## PdSnSb (F-43m), in the NiSnSb lattice
WC results
density of states within about 0.2 eV of the Fermi energy: 0.559 states/eV per atom
mean magnitude of the group velocity on the Fermi surface: 7.397 10⁵ m/s

## TiPt<sub>3</sub> (I4/mmm)
DFT (PBEsol) results
density of states within about 0.2 eV of the Fermi energy: 0.614 states/eV per atom
mean magnitude of the group velocity on the Fermi surface: 3.276 10⁵ m/s